Simulation summary

BeZnSeTe (P3m1) | PBEsol | unit cell dimension a: 3.959 Å | c: 6.588 Å | density: 5.216 g/cm³ | mean NN distance: 2.398 Å | mean interatomic distance between tellurium and its 4 nearest neighbouring atoms: 2.515 Å
HfZrS₄ (P-3m1), Al-for-Zr substitution, 1 in 4 | r2SCAN+rVV10 | theoretical HOMO-LUMO gap: 0.000 eV
SnZnSe₂ (R3m) | LDA | formation enthalpy: -0.4 eV per atom
elemental iron (Fm-3m), (001) surface plane, 13.6 Å film | PBEsol (remark: doubtful) | mean NN distance: 2.358 Å | vertical distance between the film's topmost and bottommost nuclei: 11.82 Å | minimum atomic pair distance r_min: 2.338 Å
LiCuHBr (R3m), (11-20) surface plane, 3.8 Å film | PBE | E_vac − E_VBM: 5.3 eV
hexagonal diamond Sn (P63/mmc), (10-10) surface, 8.0 Å film, hydrogen-capped | LDA | E_vac − E_VBM: 4.5 eV
ThBi₂ (P4/nmm) | r2SCAN | formation enthalpy: -0.7 eV per atom
TaVC₂ (R-3m), (10-10) surface plane, 4.4 Å film | r2SCAN | density of states within about 0.2 eV of the Fermi energy: 0.652 states/eV per atom
WMoSe₄ (P-6m2), neutral W vacancy, 24-atom cell, from the pure elements | PBE (remark: doubtful: it includes the strain energy of another functional's geometry) | formation enthalpy: 4.5 eV
Fe₃Ni₅ (P2/m) | LDA | V/N: 10 Å3/atom
InB3P2Sb2 (R3m), (11-20) surface, 3.7 Å film | HSE03 | theoretical lowest direct bandgap: 1.738 eV
barium silicide (P6/mmm), (11-20) surface plane, 8.2 Å film | PBEsol | E_vac − EF: 3.2 eV
NaNO2 (Imm2), Se substituting for N, 1 in 8 | WC | total magnetic moment per cell: 1 μB | maximum local spin moment: 0.239 μB
Pb₂RuSnO₆ (I4/m) | PBE | unit cell dimension a: 5.686 Å | c: 8.290 Å | density: 9.048 g/cm³ | mean NN distance: 2.143 Å | mean interatomic distance between lead and its 8 nearest neighbouring atoms: 2.721 Å
orthorhombic tridymite (silicon(IV) oxide) (C222₁), (110) surface plane, 4.4 Å film | PBE | mean NN distance: 1.639 Å | vertical distance between the film's topmost and bottommost nuclei: 2.285 Å | minimum atomic pair distance r_min: 1.618 Å
In₃AlGa₂N₆ (Cm) | PBE | density: 6.068 g/cm³ | mean NN distance: 1.997 Å | unit cell dimension a: 12.53 Å | unit cell dimension b: 3.365 Å | c: 7.992 Å | lattice angle β of the conventional cell: 104.8 degrees
TaVH (Cm) | WC | density of states within about 0.4 eV of the Fermi energy: 0.614 states/eV per atom
MgMnTi₂O₆ (R3), Sc-for-Ti substitution (site 2 of 2), 1 in 8 | PBE | total magnetic moment per cell: 19 μB | maximum local spin moment: 4.137 μB
MgSiO3 (C2/m), (001) surface, 22.1 Å film | PBEsol | surface energy σ: 1.6 J/m^2
Ag₃Cl₂Br (Immm), (100) surface plane, 6.0 Å film | PET-MAD-S 1.6+D3(BJ) (machine-learned potential) | surface energy σ: 0.6 J/m^2
Co (Fm-3m), (111) surface, 18.0 Å film | PBEsol | E_vac − EF: 5.2 eV [observed: Co (fcc, Fm-3m): work function 5 eV]
wurtzite GaN (P63mc), neutral N vacancy, 36-atom cell | r2SCAN (remark: doubtful: the moment doesn't fit the electron count, so bands are partly filled on this k-mesh) | total magnetic moment per cell: 0.555 μB | maximum local spin moment: 0.044 μB
A15 Nb₃Au | SCAN (remark: doubtful: it includes the strain energy of another functional's geometry) | formation enthalpy: -0.2 eV per atom
TaNb₄N₅ (P-6m2) | PBEsol | formation enthalpy: -1.3 eV per atom